When polar orthorhombic (Pca21) Hf0.5Zr0.5O2 ((111) film at +2% biaxial strain, one quasi-random Hf16Zr16O64 cell, uniform polarization reversal through the tetragonal structure) is calculated with HSE06 on r2SCAN+rVV10 geometries, the calculated band gap (at the transition state) is 5.92 eV.
We ran r2SCAN with semicore states on an In atom (bonded to 5 O at 2.05 to 2.20 Å) in amorphous In-Zn oxide (In:Zn = 2:1) (defect-free, quenched sample 2) (remark: such values missed their lab check, which had only other elements; a learned potential made the glass) and found that its ¹¹⁵In NQCC (C_Q) is 347 MHz.